Computed values

amorphous gallium-zinc oxide (1:1 Ga:Zn), Ga atom (neighbours O at 1.84, 1.85, 1.85 and 1.89 Å; nearest metal Zn at 3.19 Å; 4.93 Å from the defect) at an O vacancy holding one H (charge 0; as H on metal; the missing O was bonded to 1 Ga and 3 Zn; nearest metals Zn at 1.8 Å, Zn at 1.9 Å, Ga at 1.9 Å, Ga at 2.9 Å and Zn at 3.0 Å) by HSE06 on r2SCAN geometries (remark: a learned potential made the glass; it may ionize in a larger cell; this form is never the stable one in HSE06) => net s spin on the atom (in its PAW sphere) 0.008 electrons, net p spin on the atom (in its PAW sphere) 0.005 electrons, net d spin on the atom (in its PAW sphere) 0.001 electrons
[Mn(HSO$_4$)(H$_2$O)$_5$]⁺ dissolved in water, octahedral, sextet, ligand bound by 1 sulfuryl O, protonated at sulfuryl O; ligand, in any protonation state: sulfate by ωB97M-V/SMD//B3LYP-D4 with no outer waters => HOMO energy -9.815 eV, LUMO energy (may be a diffuse state) 0.347 eV, continuum solvation energy -503.9 kJ/mol, dipole moment (about the center of mass) 27.55 D
encounter complex for gas-phase conversion of WH(O)F$_3$ and BH$_3$ into WH$_2$(O)F$_2$ and BH$_2$F by ligand exchange, singlet spin state by ωB97X-D3(BJ) => entropy at 298 K and 1 bar relative to the separated reactants -163.6 J/(mol K), W-B distance (additional bond between the two reactants) 2.21 Å, W-B Mayer bond order (additional bond between the two reactants) 0.60, W-H distance (additional bond between the two reactants) 2.10 Å, W-H Mayer bond order (additional bond between the two reactants) 0.24, H-B distance (additional bond between the two reactants) 1.25 Å
Ta(110) with adsorbed SiHCl$_3$ and no other surface species or termination layer, 0.81 intact molecules per nm² by r2SCAN+rVV10 (remark: this method missed its lab check; at best metastable, as a reacted form is lower in r2SCAN+rVV10) => adsorption energy (negative if bound) -0.51 eV
perovskite BaTiO3 with 1 K for Ba and 1 Ta for Ti in 8 formula units, one quasi-random cell, stress-free, space group Cm, pseudocubic axes a ≤ b ≤ c by r2SCAN+rVV10 (remark: not checked against measurements; the cell is polar, so this may be a frozen ferroelectric's response; includes local shifts around the defects) => ionic polarization from formal charges 20.5 μC/cm²
Al (Fm$\bar{3}$m), Al_i at the 1/2⟨110⟩ 60° dislocation, b = 1/2⟨110⟩, ξ ∥ ⟨110⟩, (111) glide plane, defect repeated periodically every 8.5 Å along the line by PBEsol => distance of its best site from the core's centre 1.7 Å, excess Voronoi volume of its best site in the clean core 3.6 %
ZnO (wurtzite), Cd content 8.33% of cation sites, (0001) film, +2% epitaxial strain, one Zn$_{44}$Cd$_4$O$_{48}$ SQS supercell by r2SCAN+rVV10 => effective coordination number of Zn 4.0, mean bond length of Zn 1.983 Å, effective coordination number of Cd 4.0, mean bond length of Cd 2.181 Å, effective coordination number of O 3.9, mean bond length of O 1.992 Å
rocksalt-structured Zn$_{0.67}$Mg$_{0.33}$O with substitutional Ca at a cation fraction of 16.7%, stress-free, Zn$_{24}$Mg$_{16}$Ca$_8$O$_{48}$ SQS supercell, one configuration by HSE06 on r2SCAN+rVV10 geometries (remark: the same calculation in r2SCAN+rVV10 missed its lab check) => energy relative to the wurtzite phase 54.7 meV per formula unit
alpha-Al$_2$O$_3$, complex of Al-site Ga and an O interstitial, charge +1, spin 1/2, about C1 symmetry, nucleus: Al with 6 O at 1.80 to 2.03 Å, 2.77 Å from the atom with the most spin by HSE06 (remark: the isotropic part lacks core polarization) => principal ²⁷Al hyperfine value (smallest in size) -0.16 MHz, principal ²⁷Al hyperfine value (middle in size) -0.36 MHz, principal ²⁷Al hyperfine value (largest in size) 3.57 MHz
gaseous AlFI, name: fluoroiodoaluminium by binary-encounter-Bethe (BEB) theory on G0W0 levels//ωB97X-D3(BJ) (remark: this method missed its lab check) => peak total electron-impact ionization cross section 9.40 Å²
hexafluoroacetylacetone (enol) adsorbed on fluorinated monoclinic ZrO2(-111), with 18.0 F per nm², 0.75 intact molecules per nm² by r2SCAN+rVV10 (remark: not checked against measurements; the surface is metastable, as it has a lower form; a bond of the surface opens) => adsorption energy (negative if bound) -1.10 eV
*NH$_3$ → *NH$_2$ + *H on Rh(111) predosed with oxygen to 11.9 atoms nm⁻², periodic surface cell of 1.01 square nanometres by r2SCAN+rVV10//rev-vdW-DF2 (remark: the same calculation in rev-vdW-DF2 missed its lab check on clean surfaces' barriers; the slab's lower magnetic state isn't used) => activation barrier from the adsorbed reactant 2.21 eV, reverse activation barrier from the separately adsorbed products 0.73 eV, energy of the transition state relative to the gas-phase reactant 0.53 eV, energy of the transition state less that on the clean surface, both relative to the gas 0.41 eV
SiO$_2$(101) (α-cristobalite, 4.9 single silanols/nm²), reaction Si-O-H* + GaMe3 → Si-O-GaMe2* + CH4 (next cycle's ligand exchange; following O-H* + SiCl4 → O-SiCl3* + HCl and then O-SiCl3* + H2O → O-SiCl2(OH)* + HCl and then O-SiCl2(OH)* + H2O → O-SiCl(OH)2* + HCl and then O-SiCl(OH)2* + H2O → O-Si(OH)3* + HCl; the grafted Si is bonded to one O of the surface), computational cell spanning 1.63 nm^2 by rev-vdW-DF2//r2SCAN+rVV10 (remark: not checked against measurements) => adsorption energy before reaction (negative if bound) -0.70 eV, reaction energy (from the separated reactants to the separated products) -1.39 eV, reaction energy (from the separated reactants to the separated products, at the best site found) -1.64 eV, reaction energy (from the separated reactants to the adsorbed products, before desorption) -1.49 eV, desorption energy of the gaseous product 0.10 eV
gas-phase conversion of SiF$_4$ to SiBrF$_3$ via protonolysis by HBr with release of HF by PBE0-D3(BJ)//ωB97X-D3(BJ) => reaction enthalpy at 298 K 58.1 kJ/mol
wurtzite GaN (P63mc), B on Ga's site next to Mn on Ga's site, charge -1, C1 symmetry, local vibrational mode: the highest of 7, mainly a stretch of N-B by HSE06 at r2SCAN's lattice => harmonic wavenumber 830 cm-1
amorphous InGaZnO$_4$ with a surface OH density of 6.9 nm⁻², band of the O-H stretch of weakly hydrogen-bonded OH bonded to Ga (one mode per cell) at the reacting site before the step O-H* + SiH3(NiPr2) → O-SiH3* + HNiPr2, slab model with a cell area of 1.2 nm² by rev-vdW-DF2 (remark: not checked against measurements; one small patch, and a learned potential made the glass) => infrared intensity (per cell, field normal to the surface) 5.8 km/mol